Computed values

Task: estimate the DFT (r2SCAN) result for monoclinic SrGeV<sub>2</sub>O<sub>8</sub> in C2/m, no. 12.
Answer: DOS effective mass m<sub>d</sub>* of the conduction band 7.9 m₀, effective density of states in the conduction band at 300 K 5.6e+20 cm⁻³, energy separation to the next conduction band 0.30 eV, m<sub>h</sub>* 2.3 m₀, valence-band density-of-states effective mass 2.9 m₀ and hole effective density of states (Nv) at 300 K 1.3e+20 cm⁻³

Q: What does DFT (r2SCAN) give for rhombohedral NiCrTe<sub>3</sub> in R-3, no. 148?
A: The saturation magnetization is 0.40 T and the spin polarisation P(E<sub>F</sub>) is 77 %.

Task: estimate the DFT (r2SCAN) result for Sc2Zn16Al in R3m.
Answer: N(E<sub>F</sub>) 0.20 per eV per atom

Q: What does DFT (r2SCAN) give for tetragonal Hf<sub>3</sub>VIr<sub>12</sub> in P4/mmm, no. 123?
A: The unscreened Drude plasma energy is 5.19 eV, the lowest principal unscreened plasma frequency is 4.66 eV, the solar absorptance of an opaque sample is 38 %, the luminous transmittance T<sub>lum</sub> for a 10 nm thin film is 12 %, the bandwidth of hyperbolic dispersion is 0.00 eV and the interband ε<sub>2</sub> averaged over 800–2500 nm is 36.